Simulation summary

YIrCuSi2 [I-4m2]; r²SCAN; electrons per atom (filled shells, Si 3p) 3.0; band centre from the Fermi level (filled shells, Si 3p) -4.10 eV
Sr2ScGaTe5 [Cmc21]; r²SCAN+rVV10; electrons per atom (filled shells, Sc 3d) 1.6; band centre from the valence band top (filled shells, Sc 3d) -1.97 eV; electrons per atom (filled shells, Ga 4s) 1.2; band centre from the valence band top (filled shells, Ga 4s) -7.06 eV; electrons per atom (filled shells, Ga 4p) 1.9; electrons per atom (filled shells, Te 5s) 1.8
Hf2Co2Pt2ZnAl [P-4m2]; r²SCAN; electrons per atom (filled shells, Hf 5d) 3.3; band centre from the Fermi level (filled shells, Hf 5d) -3.23 eV; electrons per atom (filled shells, Co 3d) 7.8; band centre from the Fermi level (filled shells, Co 3d) -2.40 eV; electrons per atom (filled shells, Pt 5d) 8.9; band centre from the Fermi level (filled shells, Pt 5d) -4.48 eV
PdCu5Ge2 [Pbam]; r²SCAN; electrons per atom (filled shells, Pd 4d) 9.3; band centre from the Fermi level (filled shells, Pd 4d) -3.65 eV; electrons per atom (filled shells, Cu 3d) 9.7; band centre from the Fermi level (filled shells, Cu 3d) -3.25 eV; electrons per atom (filled shells, Ge 4s) 1.6; band centre from the Fermi level (filled shells, Ge 4s) -9.10 eV
Ti3InN [Cmcm]; r²SCAN; electrons per atom (filled shells, N 2p) 4.1; band centre from the Fermi level (filled shells, N 2p) -5.40 eV
Ti5Zn2In [I4/mmm]; r²SCAN; electrons per atom (filled shells, In 5p) 2.8; band centre from the Fermi level (filled shells, In 5p) -2.51 eV
Rb4LaAc3S8 [R-3m]; r²SCAN+rVV10; electrons per atom (filled shells, Rb 4p) 6.0; band centre from the valence band top (filled shells, Rb 4p) -9.66 eV; electrons per atom (filled shells, La 5d) 1.7; electrons per atom (filled shells, La 4f) 0.2; band centre from the valence band top (filled shells, La 4f) -0.42 eV; electrons per atom (filled shells, Ac 6d) 1.8
ZrPd7Ga2 [I4/mmm]; r²SCAN; electrons per atom (filled shells, Zr 4d) 2.7; band centre from the Fermi level (filled shells, Zr 4d) -3.31 eV; electrons per atom (filled shells, Pd 4d) 9.3; band centre from the Fermi level (filled shells, Pd 4d) -3.30 eV; electrons per atom (filled shells, Ga 4s) 1.2; band centre from the Fermi level (filled shells, Ga 4s) -7.18 eV
ScAuGa5 [P4/mmm]; r²SCAN; electrons per atom (filled shells, Ga 4p) 2.1; band centre from the Fermi level (filled shells, Ga 4p) -4.18 eV
ZnScInO4 [Imma]; r²SCAN; electrons per atom (filled shells, In 5p) 0.7; band centre from the valence band top (filled shells, In 5p) -2.93 eV; electrons per atom (filled shells, O 2p) 5.1; band centre from the valence band top (filled shells, O 2p) -1.91 eV
Hf3Zr3CoAl2 [P-62m]; r²SCAN; electrons per atom (filled shells, Hf 5d) 3.0; band centre from the Fermi level (filled shells, Hf 5d) -1.66 eV; electrons per atom (filled shells, Zr 4d) 3.1; band centre from the Fermi level (filled shells, Zr 4d) -1.39 eV; electrons per atom (filled shells, Co 3d) 7.9; band centre from the Fermi level (filled shells, Co 3d) -2.05 eV
La2InGa4Al3 [P-4m2]; r²SCAN; electrons per atom (filled shells, In 5p) 1.9; band centre from the Fermi level (filled shells, In 5p) -4.20 eV; electrons per atom (filled shells, Ga 4s) 1.0; band centre from the Fermi level (filled shells, Ga 4s) -7.09 eV; electrons per atom (filled shells, Ga 4p) 2.2; band centre from the Fermi level (filled shells, Ga 4p) -3.47 eV
YAg [Pm-3m]; r²SCAN; electrons per atom (filled shells, Y 4d) 2.1; band centre from the Fermi level (filled shells, Y 4d) -1.90 eV; electrons per atom (filled shells, Ag 4d) 9.7; band centre from the Fermi level (filled shells, Ag 4d) -5.22 eV
Ra2OsO6 [Fm-3m]; r²SCAN; electrons per atom (filled shells, Os 5d) 4.6; band centre from the valence band top (filled shells, Os 5d) -5.17 eV; electrons per atom (filled shells, O 2p) 4.9; band centre from the valence band top (filled shells, O 2p) -1.74 eV
Na2CeSbTe4 [P2/m]; r²SCAN+rVV10; electrons per atom (filled shells, Ce 5d) 1.8; electrons per atom (filled shells, Ce 4f) 1.2; band centre from the valence band top (filled shells, Ce 4f) -0.17 eV; electrons per atom (filled shells, Sb 5s) 2.0; band centre from the valence band top (filled shells, Sb 5s) -9.01 eV; electrons per atom (filled shells, Sb 5p) 2.6
Nb4AlB [P4/mcc]; r²SCAN; electrons per atom (filled shells, Nb 4d) 4.2; band centre from the Fermi level (filled shells, Nb 4d) -2.01 eV; electrons per atom (filled shells, Al 3p) 2.3; band centre from the Fermi level (filled shells, Al 3p) -2.69 eV; electrons per atom (filled shells, B 2p) 2.4; band centre from the Fermi level (filled shells, B 2p) -3.03 eV